Calculated properties

* gaseous Nb(iPr)Cl4, name: tetrachloro(isopropyl)niobium: r2SCAN-D4//ωB97X-D3(BJ) (remark: not checked against measurements) vertical ionization energy 9.38 eV, adiabatic ionization potential 8.13 eV, electron affinity (vertical) 2.10 eV, adiabatic electron affinity EA_ad 2.50 eV, anion vertical detachment energy 2.66 eV
* gaseous SnCl2(PMe3), name: dichloro(trimethylphosphine)tin: CCSD(T)//ωB97X-D3(BJ) (remark: not checked against measurements) vertical ionization energy 8.47 eV, adiabatic ionization potential 8.01 eV, adiabatic electron affinity EA_ad 0.76 eV, anion vertical detachment energy 2.10 eV
* gaseous SnCl2(NHMe2), name: dichloro(dimethylamine)tin: CCSD(T)//ωB97X-D3(BJ) (remark: not checked against measurements) vertical ionization energy 9.03 eV, adiabatic ionization potential 8.53 eV, adiabatic electron affinity EA_ad 0.72 eV, anion vertical detachment energy 2.09 eV
* gaseous AlMe2(NC4H8), name: dimethyl(pyrrolidino)aluminium: CCSD(T)//ωB97X-D3(BJ) vertical ionization energy 8.18 eV
* gaseous Mg(iPr)2, name: diisopropylmagnesium: CCSD(T)//ωB97X-D3(BJ) (remark: not checked against measurements) vertical ionization energy 7.62 eV, adiabatic ionization potential 7.17 eV, adiabatic electron affinity EA_ad 0.29 eV, anion vertical detachment energy 0.72 eV
* gaseous CrO2(OH)(OtBu), name: (tert-butoxo)(hydroxo)dioxochromium: B2GP-PLYP-D3(BJ)//ωB97X-D3(BJ) (remark: not checked against measurements; the double hybrid and the other functionals disagree; spin-contaminated) vertical ionization energy 13.75 eV, adiabatic electron affinity EA_ad 1.22 eV, anion vertical detachment energy 1.73 eV
* gaseous Cu(NH2)2, name: diamidocopper: r2SCAN-D4//ωB97X-D3(BJ) (remark: not checked against measurements; the double hybrid and the other functionals disagree; this method's vertical and adiabatic electronic energies are in an impossible order, so at least one is poor) vertical ionization energy 8.05 eV
* gaseous Nb(CF3)Cl4, name: tetrachloro(trifluoromethyl)niobium: B2GP-PLYP-D3(BJ)//ωB97X-D3(BJ) (remark: not checked against measurements) vertical ionization energy 10.77 eV, adiabatic ionization potential 9.01 eV, electron affinity (vertical) 2.61 eV, adiabatic electron affinity EA_ad 3.16 eV, anion vertical detachment energy 3.58 eV
* gaseous CrO2H(NMe2), name: (dimethylamido)hydridodioxochromium: CCSD(T)//ωB97X-D3(BJ) (remark: not checked against measurements; a large triples correction; spin-contaminated) vertical ionization energy 10.53 eV
* gaseous CoCp(CO)(py), name: carbonyl(cyclopentadienyl)(pyridine)cobalt: ωB97M-V//ωB97X-D3(BJ) (remark: not checked against measurements; a ground state's spin is unsure) vertical ionization energy 6.04 eV, adiabatic ionization potential 5.51 eV
* gaseous ZrCl3(NiPr2), name: trichloro(diisopropylamido)zirconium: r2SCAN-D4//ωB97X-D3(BJ) (remark: not checked against measurements) vertical ionization energy 8.49 eV, adiabatic ionization potential 8.01 eV, electron affinity (vertical) 0.42 eV, adiabatic electron affinity EA_ad 0.99 eV, anion vertical detachment energy 1.49 eV
* gaseous Ru(vtms)(CO)3, name: tricarbonyl(vinyltrimethylsilane)ruthenium: PBE0-D3(BJ)//ωB97X-D3(BJ) (remark: not checked against measurements) vertical ionization energy 7.69 eV, adiabatic ionization potential 6.99 eV, electron affinity (vertical) 0.44 eV, adiabatic electron affinity (rearranged anion) 1.80 eV, vertical detachment energy of the isomerized anion 2.38 eV
* gaseous Co(CO)(NO)(NMe3), name: carbonyl(nitrosyl)(trimethylamine)cobalt: ωB97M-V//ωB97X-D3(BJ) (remark: not checked against measurements; spin-contaminated) vertical ionization energy 6.61 eV, adiabatic ionization potential 6.31 eV, adiabatic electron affinity EA_ad 0.42 eV, anion vertical detachment energy 0.80 eV
* gaseous Cr(CO)5(CNMe), name: pentacarbonyl(methyl isocyanide)chromium: B2GP-PLYP-D3(BJ)//ωB97X-D3(BJ) (remark: the double hybrid and the other functionals disagree) vertical ionization energy 8.49 eV
* gaseous MgCp(NEt2), name: (cyclopentadienyl)(diethylamido)magnesium: r2SCAN-D4//ωB97X-D3(BJ) (remark: not checked against measurements) vertical ionization energy 6.76 eV, adiabatic ionization potential 6.55 eV
* gaseous AsMe2(NiPr2), name: (diisopropylamino)dimethylarsine: B2GP-PLYP-D3(BJ)//ωB97X-D3(BJ) (remark: not checked against measurements) vertical ionization energy 7.46 eV
* gaseous Co(acac)(C2H4), name: (acetylacetonato)(ethylene)cobalt: B2GP-PLYP-D3(BJ)//ωB97X-D3(BJ) (remark: not checked against measurements; spin-contaminated) vertical ionization energy 7.03 eV, adiabatic ionization potential 6.24 eV, adiabatic electron affinity EA_ad 0.69 eV, anion vertical detachment energy 0.83 eV
* gaseous Cu(acac)(PMe3), name: (acetylacetonato)(trimethylphosphine)copper: r2SCAN-D4//ωB97X-D3(BJ) (remark: not checked against measurements; the double hybrid and the other functionals disagree) vertical ionization energy 6.76 eV, adiabatic ionization potential 6.33 eV
* gaseous TeMe(NEt2), name: (diethylamido)(methyl)tellurium: CCSD(T)//ωB97X-D3(BJ) (remark: not checked against measurements) vertical ionization energy 7.73 eV, AEA (anion consists of loosely bound fragments) 0.35 eV, E(neutral) − E(anion) at the optimised anion geometry (weakly bound fragments) 2.08 eV
* gaseous LaCl2(NEt2), name: dichloro(diethylamido)lanthanum: B2GP-PLYP-D3(BJ)//ωB97X-D3(BJ) (remark: not checked against measurements) vertical ionization energy 8.24 eV, adiabatic ionization potential 7.40 eV, electron affinity (vertical) 0.86 eV, adiabatic electron affinity EA_ad 0.96 eV, anion vertical detachment energy 1.07 eV
* gaseous MoO2H(iPr-amd), name: (N,N'-diisopropylacetamidinato)hydridodioxomolybdenum: ωB97M-V//ωB97X-D3(BJ) (remark: not checked against measurements) vertical ionization energy 8.48 eV, adiabatic ionization potential with rearrangement of the cation 6.18 eV, adiabatic electron affinity EA_ad 1.09 eV, anion vertical detachment energy 2.34 eV
* gaseous LaCp2H, name: bis(cyclopentadienyl)hydridolanthanum: ωB97M-V//ωB97X-D3(BJ) (remark: not checked against measurements) vertical ionization energy 8.02 eV, adiabatic ionization potential with rearrangement of the cation 6.58 eV, electron affinity (vertical) 0.27 eV, adiabatic electron affinity EA_ad 0.39 eV, anion vertical detachment energy 0.39 eV
* gaseous NbF5(NHMe2), name: (dimethylamine)pentafluoroniobium: B2GP-PLYP-D3(BJ)//ωB97X-D3(BJ) (remark: not checked against measurements) vertical ionization energy 11.62 eV, adiabatic ionization energy (cation is a weakly bound complex of fragments) 9.14 eV, electron affinity (vertical) 0.50 eV, adiabatic electron affinity EA_ad 1.31 eV, anion vertical detachment energy 1.92 eV
* gaseous TeCl(OtBu), name: (tert-butoxo)chlorotellurium: B2GP-PLYP-D3(BJ)//ωB97X-D3(BJ) (remark: not checked against measurements) vertical ionization energy 8.15 eV, adiabatic ionization potential 8.00 eV, electron affinity (vertical) 0.28 eV, adiabatic electron affinity EA_ad 1.92 eV, anion vertical detachment energy 3.16 eV
* gaseous PdCp2, name: bis(cyclopentadienyl)palladium: r2SCAN-D4//ωB97X-D3(BJ) (remark: not checked against measurements; a ground state's spin is unsure) vertical ionization energy 6.02 eV, electron affinity (vertical) 0.45 eV, adiabatic electron affinity (rearranged anion) 1.36 eV
* gaseous HfCl3(hmds), name: (bis(trimethylsilyl)amido)trichlorohafnium: r2SCAN-D4//ωB97X-D3(BJ) (remark: not checked against measurements) vertical ionization energy 8.78 eV, adiabatic ionization potential 8.41 eV, electron affinity (vertical) 0.27 eV, adiabatic electron affinity EA_ad 0.91 eV, anion vertical detachment energy 1.89 eV